| formula | symmetry | case | method | remark | result |
|---|---|---|---|---|---|
| tetragonal K<sub>6</sub>Ta<sub>3</sub>Ni<sub>3</sub>Zn<sub>4</sub>As<sub>10</sub> | No. 115 | - | r2SCAN+rVV10 | - | magnetization M 0.0 Bohr magnetons per atom |
| orthorhombic Nb<sub>8</sub>Si<sub>11</sub>As<sub>5</sub> | No. 25 | - | r2SCAN meta-GGA | - | volume per atom 16 Å3/atom |
| CuNbO4 | P2/c | - | r2SCAN meta-GGA | - | K<sub>0</sub> 192 GPa |
| orthorhombic Ni<sub>8</sub>Cu<sub>3</sub>ZnGa<sub>2</sub>Ge<sub>5</sub> | No. 38 | (001) face | r2SCAN meta-GGA | - | r2SCAN energy change on adsorption of H<sub>2</sub> without dissociation -0.34 eV |
| YFeGe2O7 | P21/c | - | r2SCAN+U | - | K<sub>0</sub> 133 GPa |
| cubic SrIrTlH<sub>6</sub> | No. 216 | - | r2SCAN meta-GGA | with spin-orbit coupling | energy relative to competing phases 32 meV per atom |
| triclinic MnBeZn<sub>4</sub>In<sub>12</sub>Sn<sub>6</sub>Sb<sub>24</sub> | No. 1 | - | r2SCAN+rVV10 | - | K<sub>0</sub> 48 GPa |
| YZrRe3Ir | P63mc | (11-20) surface | r2SCAN meta-GGA | - | surface energy 2.6 J/m2 |
| BaPtSi | I41md | - | r2SCAN meta-GGA | - | volume per atom 25 Å3/atom |
| monoclinic HfTiO<sub>4</sub> | No. 13 | (111) face | the study of adsorption in HSE06 (starting from r2SCAN's structures) | - | H adsorption energy (HSE06) -0.04 eV |
| orthorhombic LiAg<sub>3</sub>W<sub>2</sub>O<sub>8</sub> | No. 58 | - | r2SCAN+U | - | mass per unit volume 7.64 g cm⁻³; energy relative to competing phases 7 meV per atom |
| tetragonal WCoNi<sub>2</sub> | No. 139 | (112) face | r2SCAN meta-GGA | - | surface energy 2.6 J/m2 |
| orthorhombic TiNb<sub>3</sub>Re<sub>2</sub>B<sub>4</sub> | No. 38 | - | r2SCAN meta-GGA | - | magnetization M 0.0 Bohr magnetons per atom |
| monoclinic MnHfO<sub>4</sub>(AsO<sub>4</sub>) | No. 11 | - | DD-r2SCANH with spin-orbit coupling | - | calculated bandgap energy 4.3 eV |
| hexagonal ZrMo<sub>3</sub>Te<sub>6</sub>I<sub>2</sub> | No. 194 | - | HSE06 hybrid DFT | - | calculated minimum vertical gap between the valence and conduction bands 0.82 eV |
| Hf2Ta4Al7 | R-3m | (0001) surface, slab: large | r2SCAN meta-GGA | - | E<sub>ads</sub>(H) from r2SCAN -0.49 eV |
| PdSn2 | P4/mbm | (112) surface | r2SCAN meta-GGA | - | WF 4.4 eV |
| trigonal Li<sub>6</sub>MgZnP | No. 156 | - | r2SCAN meta-GGA | - | K<sub>0</sub> 34 GPa |
| orthorhombic Sc<sub>2</sub>Hf<sub>5</sub>Ti<sub>2</sub>N<sub>10</sub> | No. 63 | - | r2SCAN meta-GGA | - | volume per atom 11 Å3/atom |
| hexagonal Rb<sub>2</sub>Ba<sub>2</sub>Ni<sub>3</sub>O<sub>9</sub> | No. 187 | - | r2SCAN+U | - | elastic shear modulus 16 GPa; elastic modulus (E) 42 GPa |
| orthorhombic Ba<sub>3</sub>GaN<sub>3</sub> | No. 63 | - | r2SCAN meta-GGA | - | calculated minimum vertical gap between the valence and conduction bands 0.98 eV |
| tetragonal W<sub>2</sub>MoAu<sub>2</sub>Si<sub>5</sub> | No. 129 | (001) face | r2SCAN meta-GGA | - | surface energy 1.1 J/m2 |
| AgMg2AlSe4 | I-42m | (001) surface | r2SCAN+rVV10 | - | surface energy 0.8 J/m2 |
| cubic Co<sub>3</sub>CuGa<sub>4</sub> | No. 229 | - | r2SCAN+D3 | - | mass per unit volume 9.12 g cm⁻³; total DOS at the Fermi energy 0.32 per eV per atom |